DFT results

r2SCAN meta-GGA predicts that InSb [P4/mmm] (remark: doubtful: it includes the strain energy of another functional's geometry) has a formation enthalpy of 0.15 eV atom⁻¹. In the lab, InSb (zincblende, F-43m) shows a formation enthalpy of -30.5 kJ/mol (300 K).